Simulation summary

α-cristobalite SiO2(101) with 4.9 single silanols per nm², adsorbed atomic O, coverage 0.61 per nm² | r²SCAN on r²SCAN+rVV10 geometries (remark: at best metastable, as a reacted form is lower; a bond of the surface opens) | adsorbate-induced vacuum level shift relative to the adsorbate-free surface -0.06 eV
low-density amorphous InGaZnO4 (4.75 g/cm³), Ga atom (neighbours O at 1.82, 1.83, 1.83 and 1.84 Å; nearest metal Zn at 2.73 Å), defect-free, quenched sample 3 | DFT (r2SCAN) (remark: not checked against measurements; a learned potential made the glass) | Ga 1s binding energy shift in the initial-state approximation, relative to the Ga mean in the pristine film -0.37 eV
Mo(110) bearing a layer of Mo adatoms, 1.12 nm² cell | RPBE//rev-vdW-DF2 (remark: not checked against measurements) | E_f per adsorbate at 0.9 nm⁻² (average, referenced to bulk Mo) 0.99 eV | E_f per adsorbate at 14.3 nm⁻² (average, referenced to bulk Mo) -0.01 eV
Si28B6P4O75 glass (a borophosphosilicate with Si, B and P in the atomic proportions 14:3:2), reaction Si-O + HF → Si-F + H-O of one molecule with one Si-O bond, at one 1.61 Å bond picked for a low product, with the attacked Si bonded to 4 O, and the leaving O to 1 B and 1 Si at an angle of 130° to the bond, before the molecule comes | r²SCAN+rVV10 (remark: the glass is a bond-switching model) | Bader charge on Si at the site of attack 3.26 e | partial charge (Bader) on the leaving O -1.63 e
(2,4-dimethylpentadienyl)(ethylcyclopentadienyl)ruthenium adsorbed on hydroxylated monoclinic HfO2(-111), with 2.3 terminal OH and 2.3 bridging OH per nm², coverage 0.76 per nm², intact | r²SCAN+rVV10 | Q_Bader(adsorbate), net 0.04 e | change in vacuum level on adsorption -0.77 eV
CH2CC* dissociation to CHCC* + H* at the (10-11) surface of ruthenium | RPBE//rev-vdW-DF2 | transition-state energy relative to the adsorbed reactant 0.61 eV
initially bare Ir(100), after adsorbing 13.6 H per nm², 1.18 nm² cell | r²SCAN+rVV10 | broken back-bond count per simulation cell 0.0
clean Si(001)-(2×1) surface, band of the scissor of SiH2 bonded to Si (mixed with the scissor of SiH2 bonded to two Si; one mode per cell) at the reacting site after the step Si2H6(g) → Si2H5* + H* (at the two atoms of one dimer (bare Si and bare Si)), 2.4 nm² cell | rev-vdW-DF2 (remark: not checked against measurements; the product may have lower forms) | infrared intensity per cell for polarization perpendicular to the surface 1.6 km/mol